According to DFT-r2SCAN, Sn₃Ti₂ (space group Cmce) has a bulk modulus of 95 GPa. According to r²SCAN+rVV10, SrLiSb (space group Pnma) has a bulk modulus of 37 GPa. According to DFT-r2SCAN, HgCuAgSiS₄ (space group I4̄) has a bulk modulus of 72 GPa. According to r²SCAN+rVV10, NbAgRb₂Se₄ (space group Fddd) has a bulk modulus of 20 GPa. According to r²SCAN+rVV10, SnPb₃Te₄ (space group Pm3̄m) has a bulk modulus of 45 GPa. According to r²SCAN+rVV10, Bi₂Sr₄O (space group I4mm) has a bulk modulus of 39 GPa. According to DFT-r2SCAN, Os₄Lu₃Si₁₃ (space group Pm3̄n) has a bulk modulus of 154 GPa. In experiments on NiO (Fm-3m), the bulk modulus is 196 GPa (NaCl type, mean cation polyhedral modulus, equals crystal's by symmetry). According to r²SCAN+U, NiO (space group Fm3̄m) has a bulk modulus of 213 GPa.